| crystal | symmetry | system | functional | remark | result |
|---|---|---|---|---|---|
| AgAu₃Pb | C2/c | - | PBEsol | - | volume 18.9 Å3/atom |
| Hf₃Pt | Pm3̄n | - | PBEsol | - | DOS within ~0.2 eV of EF 1.102 states/eV per atom |
| SnZnSSe | P6₃mc | - | r2SCAN | - | volume 28.0 Å3/atom |
| LaRuAuGa2 | P4/nmm | - | r2SCAN+rVV10 | - | volume 19.8 Å3/atom |
| Zn3PbHg2S6 | P1 | - | PBEsol | doubtful | average high-frequency dielectric constant 7.561; directionally averaged long-wavelength refractive index 2.750 |
| NiFe₃O₆ | Cmmm | ε_[001] = -4.5%, uniaxial | AM05 | - | DOS within ~0.2 eV of EF 0.778 states/eV per atom; spin polarization near the Fermi level 6.65 %; largest local magnetic moment (spin contribution) 2.997 Bohr magnetons |
| Pt2VS6 | C2/m | - | r2SCAN+rVV10 | - | total magnetic moment per atom 0.11 μ_B/atom |
| fergusonite lutetium orthotantalate | C2/c | (100) biaxial strain, ε = +2% | PBEsol | doubtful | average electron effective mass 1.49 m0 |
| CrCl₆ | P3̄1m | in the unit cell of MoCl₆ | r2SCAN+D3(BJ) | - | largest local magnetic moment (spin contribution) 2.231 Bohr magnetons |
| Sn4Se3SC4N4F4 | Pm | +1.5% biaxial strain in the (001) plane, other dimensions held | HSE06 | - | calculated band gap 3.34 eV |
| Sr₄Zr₃HfO₁₂ | P4/mmm | under an applied pressure of 2 GPa | mBJ | - | direction-averaged hole mass mh (harmonic mean) 1.536 m0 |
| La₃Zn₂N₃P₂ | I4/mmm | - | MACE-MPA-0 (machine-learned potential) | - | enthalpy of formation -0.96 eV per atom |
| rock salt tin monophosphide | Fm3̄m | - | LDA | - | volume 20.6 Å3/atom |
| ordered In₀.₂₅Al₀.₇₅N | Pm | (001) biaxial strain, ε = +3% | PBEsol | - | static dielectric constant ε0 10.1 |
| Sc₂TiPd | P4/mmm | - | PBEsol | - | θD from the mean sound velocity 356.2 K |
| Be₂F₃I | Cm | - | rev-vdW-DF2 | - | calculated band gap 4.63 eV |
| C10H10Br4N2Pt | C2/m | on the lattice of C10H10Cl4N2Pt | r2SCAN+D3(BJ) | - | average electron effective mass 2.39 m0 |
| ZrTi₂SnSe₈ | P2 | - | LDA | - | DOS within ~0.4 eV of EF 0.315 states/eV per atom |
| TiCo6Pt5 | Cmmm | - | PBEsol | - | aggregate compressional wave velocity VP 5.168 km/s; transverse wave speed cT in a polycrystalline solid 2.812 km/s; θD from the mean sound velocity 399.5 K |
| Ca₆HfS₈ | Fm3̄m | ε_[111] = -1.5%, uniaxial | HSE06 | - | calculated band gap 3.22 eV |
| Hf3B2N | P-3m1 | +2.4% uniaxial strain along [0001], other dimensions held | r2SCAN | - | DOS within ~0.2 eV of EF 0.303 states/eV per atom; energy relative to the unstrained structure 8.345 meV atom⁻¹; uniaxial stress σ (positive in tension) 8.064 GPa |
| Ti₁₂Cu₃Ni | I4/mmm | ε_[110] = +1%, uniaxial | HSE06 | - | DOS within ~0.4 eV of EF 0.703 states/eV per atom; energy relative to the unstrained structure 0.628 meV atom⁻¹; uniaxial stress σ (positive in tension) 1.269 GPa |
| MgHgPb₂As₄ | I4̄ | - | WC | without LO-TO splitting | highest-frequency Γ mode without LO–TO splitting 293 cm^-1 |
| ScV₂ | P6/mmm | - | SevenNet-l3i5 (machine-learned potential) | - | c11 -166.0 GPa; c12 455.9 GPa; c13 78.76 GPa; c33 175.3 GPa; c44 30.25 GPa |
| BaCuGa₂ | Cmcm | - | r2SCAN | - | enthalpy of formation -0.41 eV per atom |
| C₇H₉N | Fdd2 | under an applied pressure of 0.5 GPa | HSE06+D3 | - | longest H–neighbour distance in the first coordination sphere 1.093 angstrom; volume change -4.467 % |
| GaSCl | R3m | in the unit cell of AlSCl | LDA | - | calculated lowest direct band-gap energy E_dir 2.372 eV |
| alpha-CV₂ | - | under an applied pressure of 10 GPa | r2SCAN-L | - | DOS within ~0.4 eV of EF 0.610 states/eV per atom |
| potassium manganese trichloride | Pm3̄m | under an applied pressure of 1 GPa | HSE06 | - | calculated band gap 5.50 eV |
| RbLiAg₂Se₂ | C2/m | - | PET-OMat-S (machine-learned potential) | - | enthalpy of formation -0.65 eV per atom |
| HfMn2Ni9 | P4/mmm | +0.75% uniaxial strain along [100] | r2SCAN | - | total magnetic moment per atom 0.93 μ_B/atom |
| Cs₄MgCdSn₂ | C2/m | C2/m ordered phase, 33% dissimilar pairs | r2SCAN | - | density 3.973 g/cc; average distance from each atom to its closest neighbor 3.414 angstrom; unit cell dimension a 16.55 angstrom; b lattice parameter 12.11 angstrom; cell parameter along the c axis 11.37 angstrom; lattice angle β of the conventional cell 94.97 degrees |